Within SevenNet-0 (machine-learned potential), YGaAlN3 (yttrium gallium aluminum nitride) (space group #8) is found to have an elastic Debye temperature θD of 456.0 K.

ordered Ge0.7Si0.3 (space group #44) was studied in GFN1-xTB (tight binding), where its elastic Debye temperature θD equals 346.3 K.

Ca4TeSe3 (space group Pm-3m) was studied in PET-MAD-S 1.6 (machine-learned potential), where its elastic Debye temperature θD equals 315.5 K.

Sc4HfZrO10 (space group Amm2) was studied in SevenNet-0 (machine-learned potential), where its elastic Debye temperature θD equals 496.3 K.